According to DFT-PBE, KNaZn2F6 [Fm-3m] (uniaxial strain ∥ [001]: -3%) has an atomic volume of 13.6 Å^3/atom.
According to PBE0@PBE, B2 NaCl [Pm-3m] has a calculated band-gap energy of 6.00 eV. In experiments on NaCl (Fm-3m), the band gap is 8.8 eV (single crystal, approximate, from Wannier-Mott exciton series limit).
At the DFT-PBE level, RbLaBi [I4/mmm] shows a density of 5.386 g/cc, a ⟨dNN⟩ of 3.596 Å, a lattice parameter a of 5.238 Å, a unit cell dimension c of 19.47 Å and a mean distance d_avg of the 13 nearest atoms from the Rb site of 4.275 Å.
At the CHGNet 0.3.0 (machine-learned potential) level, SiSn [F-43m] shows an atomic volume of 27.8 Å^3/atom.
According to DFT (LDA), 1T'-TaTe2 [C2/m] (-3% uniaxial strain along [100]) has a mean density of states in a window of roughly ±0.2 eV centred on EF of 0.362 states/eV per atom.
According to PW91, TiTaNb5N7 [I4mm] has a mean density of states in a window of roughly ±0.4 eV centred on EF of 0.452 states/eV per atom.
At the DFT-r2SCAN level, SnSiC2 [P6_3mc] shows a hole effective mass mh* harmonically averaged over directions of 0.499 m₀.
At the DFT-PBEsol level, MnVNP [Cc] shows an atomic volume of 10.8 Å^3/atom.
At the DFT-PBEsol level, Fe2CoNi5 [Pmmm] shows a lattice parameter a of 3.470 Å, a lattice constant b of 3.524 Å, a unit cell dimension c of 6.932 Å, a density of 9.092 g/cc, a ⟨dNN⟩ of 2.449 Å and a shortest center-to-vertex distance in the Fe coordination polyhedron of 2.441 Å.
According to DFT-PBEsol, V4Co3Ni5Sn4 [P-43m] (remark: doubtful: it includes the strain energy of another functional's geometry) has a formation energy of -0.13 eV atom⁻¹.
At the DFT-PBEsol level, Ba4CdO5 [I4/mmm] shows an atomic volume of 19.5 Å^3/atom.
At the PBE+D4 level, Ga2TeSe [P-6m2] (P-6m2-ordered, unlike-pair fraction 35%) (remark: doubtful: it includes the strain energy of another functional's geometry) shows a formation energy of -0.39 eV atom⁻¹.